Computed values

When a neutral magnesium vacancy (V_Mg) (site 1 of 3) in Mg₅Ag₄Cu [P4/mmm, #123] (40-atom supercell, referenced to the pure elements) is calculated with DFT (r2SCAN), the formation energy is 1.52 eV. We ran DFT (r2SCAN) on a neutral ruthenium vacancy (V_Ru) in MgRu₂Sn₂ [P4/mbm, #127] (30-atom supercell, referenced to the pure elements) and found that its formation energy is 0.14 eV. When a neutral platinum vacancy (V_Pt) in SrMgPt₂Sn [I-4m2, #119] (25-atom supercell, referenced to the pure elements) is calculated with rev-vdW-DF2 (remark: doubtful: it includes the strain energy of another functional's geometry), the formation energy is 1.87 eV. When a neutral silicon-on-germanium antisite defect (Si_Ge) in Sn₂GeSi₉ [Pmm2, #25] (48-atom supercell, referenced to the pure elements) is calculated with r2SCAN+rVV10 (remark: doubtful: it includes the strain energy of another functional's geometry), the formation energy is -0.01 eV. When a neutral magnesium vacancy (V_Mg) in BaMg₄In₈ [C2/m, #12] (26-atom supercell, referenced to the pure elements) is calculated with hybrid DFT (HSE06) (remark: doubtful: it includes the strain energy of another functional's geometry), the formation energy is 0.53 eV. We ran BEEF-vdW on a neutral cobalt vacancy (V_Co) (site 2 of 2) in SrCo₄O₈ [R-3m, #166] (26-atom supercell, referenced to the pure elements) (remark: doubtful: it includes the strain energy of another functional's geometry) and found that its formation energy is 4.53 eV. When a neutral zinc vacancy (V_Zn) in Hg₂ZnO₃ [Cmc2₁, #36] (36-atom supercell, referenced to the pure elements) is calculated with DFT (r2SCAN), the formation energy is 6.16 eV. When a neutral selenium vacancy (V_Se) (next to 3 Cd and 1 Pb) in PbCd₃Se₃Te [Pmm2, #25] (32-atom supercell, referenced to the pure elements) is calculated with hybrid DFT (HSE06), the formation energy is 2.74 eV. We ran PET-OMat-S (machine-learned potential) on a neutral rhodium vacancy (Vac_Rh) (14-fold site) in Mg₂VRh₅B₂ [P4/mbm, #127] (40-atom supercell, referenced to the pure elements) (remark: doubtful: a label or description may not fit the structure that was computed) and found that its formation energy is 2.43 eV. When a neutral O interstitial in Y2VAsO8 [I-4m2] (36-atom cell, from the pure elements) is calculated with DFT (PBEsol), the formation energy is 1.19 eV. We ran DFT (PBEsol) on a neutral Mn vacancy (9-fold site) in Ca2Mn2O2SSe [P1] (32-atom cell, from the pure elements) (remark: doubtful: it relaxed to a cell whose proportions differ from the given one's by over 8%) and found that its formation energy is 2.01 eV. We ran DFT (LDA) on a neutral titanium vacancy (V_Ti) (site 1 of 2) in Ti₃WSi₈ [C222, #21] (24-atom supercell, referenced to the pure elements) (remark: doubtful: it includes the strain energy of another functional's geometry) and found that its formation energy is 3.70 eV. When a neutral aluminum vacancy (V_Al) in InGa₂AlP₄ [I-4, #82] (40-atom supercell, referenced to the pure elements) is calculated with DFT (PBEsol) (remark: doubtful), the formation energy is 4.87 eV. When a neutral In vacancy (site 1 of 2) in Mg7In4Sn [P-3m1] (48-atom cell, from the pure elements) is calculated with mBEEF (remark: doubtful: it includes the strain energy of another functional's geometry), the formation energy is 1.12 eV. When a neutral Zn vacancy (4-fold site) in Sr2Zn3InAl4 [P-4m2] (30-atom cell, from the pure elements) is calculated with hybrid DFT (HSE06) (remark: doubtful: it includes the strain energy of another functional's geometry), the formation energy is 1.24 eV. When a neutral chromium-on-iron antisite defect (Cr_Fe) in Cr₂FeGaN [P4/mmm, #123] (30-atom supercell, referenced to the pure elements) is calculated with DFT (r2SCAN) (remark: doubtful: the cell may not be fully relaxed), the formation energy is -0.63 eV. We ran r2SCAN+SOC on a neutral magnesium-on-zinc antisite defect (Mg_Zn) in MgLaZn₂In [I-4m2, #119] (25-atom supercell, referenced to the pure elements) (remark: doubtful: it includes the strain energy of another functional's geometry) and found that its formation energy is 0.75 eV. When a neutral N vacancy (site 1 of 2) in Ta2N [P-31m] (27-atom cell, N-rich) is calculated with SevenNet-0 (machine-learned potential), the formation energy is 2.86 eV. We ran TPSS on a neutral antimony vacancy (V_Sb) (site 2 of 6) in In₃Ga₄AsSb₆ [P1, #1] (28-atom supercell, referenced to the pure elements) (remark: doubtful: it includes the strain energy of another functional's geometry) and found that its formation energy is 1.85 eV. When a neutral tin-on-platinum antisite defect (Sn_Pt) (site 3 of 4) in Pt₉Sn₂Bi [P4/mmm, #123] (24-atom supercell, referenced to the pure elements) is calculated with DFT (r2SCAN), the formation energy is 2.08 eV. When a neutral niobium vacancy (V_Nb) (site 3 of 5) in Nb₈As₃P₅ [Cmm2, #35] (32-atom supercell, referenced to the pure elements) is calculated with PET-MAD-S 1.6 (machine-learned potential), the formation energy is 3.56 eV. When a neutral titanium vacancy (V_Ti) in ScTiN [Pnma, #62] (24-atom supercell, referenced to the pure elements) is calculated with hybrid DFT (HSE06) (remark: doubtful: it includes the strain energy of another functional's geometry), the formation energy is 2.90 eV. When a neutral Hf-on-Nb antisite in HfNb2B4 [Immm] (35-atom cell, from the pure elements) is calculated with r2SCAN+D3(BJ)-ATM, the formation energy is -0.07 eV. We ran DFT (r2SCAN) on a neutral indium-on-aluminum antisite defect (In_Al) in In₂AlPAs₂ [P-3m1, #164] (24-atom supercell, referenced to the pure elements) and found that its formation energy is 0.34 eV.